DFT results

Within PET-OMat-S (machine-learned potential), Sn2Ge5Si (P3m1) (+2.25% uniaxial deformation along [0001], cell otherwise fixed) is found to have a strain-induced change in total energy of 4.631 meV atom⁻¹ and a σ_uniaxial (tensile > 0) of 2.436 GPa.